Calculated properties

(0001)-oriented α-Al$_2$O$_3$ with a hydroxylated surface (15.3 bridging OH sites/nm²), band of the O-C stretch of CH3 bonded to O (the lower in wavenumber of 2 such; 2 modes per cell) at the reacting site after the step O-H* + Hf(OMe)4 → O-Hf(OMe)3* + MeOH, simulation cell of 1.4 nm² by r²SCAN+rVV10 (remark: the product may have lower forms) -> average bond length for the stretching mode 1.404 Å, bond-parallel Cartesian force constant k$_∥$ between the two bonded atoms 22.5 eV/Å², weight of the assigned motion in the band 67 %
amorphous Si3N4 with 4.3 F and 4.3 NH per nm², band of the antisymmetric Si-N stretch of NH bonded to two Si (mixed with the bend of NH bonded to two Si; one mode per cell), simulation cell of 1.2 nm² by rev-vdW-DF2 (remark: one small patch, and a learned potential made the glass) -> average bond length for the stretching mode 1.696 Å
Si(001)-2×1 with all other surface sites capped by Cl, band of the Si-Se stretch of SeH bonded to Si (mixed with the motion of the slab's own bonds; one mode per cell) at the reacting site after the step H2Se(g) → SeH* + H* (at the two atoms of one dimer (bare Si and bare Si)), simulation cell of 2.4 nm² by r²SCAN+rVV10 (remark: the product may have lower forms) -> average bond length for the stretching mode 2.283 Å, bond-parallel Cartesian force constant k$_∥$ between the two bonded atoms 10.6 eV/Å², weight of the assigned motion in the band 62 %
clean Ru(0001), band of the antisymmetric Ru-S stretch of S bonded to C and three Ru (one mode per cell) at the reacting site after the step EtSH → SEt* + H* (EtSH dissociates at a bond to H), simulation cell of 1.0 nm² by rev-vdW-DF2 (remark: the product may have lower forms) -> average bond length for the stretching mode 2.306 Å
amorphous SiO2 with 4.1 OH per nm², band of the symmetric C-H stretch of CH3 bonded to O (2 modes per cell) at the reacting site after the step O-H* + SiPh(OMe)3 → O-SiPh(OMe)2* + MeOH, 1.5 nm² cell by DFT-PBEsol (remark: one small patch, and a learned potential made the glass; the product may have lower forms) -> average bond length for the stretching mode 1.105 Å
hydroxylated m-HfO$_2$($\bar{1}$11) surface (OH coverage: 2.3 nm⁻² terminal, 2.3 nm⁻² bridging), band of the Hf-Cl stretch of Cl bonded to Hf (one mode per cell) at the reacting site after the step (O)2HfCl2* + H2O → (O)2HfCl(OH)* + HCl (earlier: HfCl4 binds at O-H and loses Cl as HCl, then the grafted group loses Cl as HCl to another O-H), simulation cell of 1.3 nm² by r²SCAN+rVV10 (remark: the product may have lower forms) -> average bond length for the stretching mode 2.359 Å, bond-parallel Cartesian force constant k$_∥$ between the two bonded atoms 13.9 eV/Å²
Ge(100)-(2×1), with one H on each dimer atom, band of the Ge-H stretch of GeH bonded to three Ge (2 modes per cell) at the reacting site after the step Ge-H* + MoO2Cl2 → Ge-MoO2Cl* + HCl, 1.3 nm² cell by rev-vdW-DF2 (remark: the product may have lower forms) -> average bond length for the stretching mode 1.551 Å